First-principles data

We ran rev-vdW-DF2 on monoclinic CsTa3Te3 in P21/m and found that its net magnetic moment μ is 0.00 Bohr magnetons per atom.

We ran optB86b-vdW on trigonal RhPt2 in P-3m1 and found that its net magnetic moment μ is 0.00 Bohr magnetons per atom.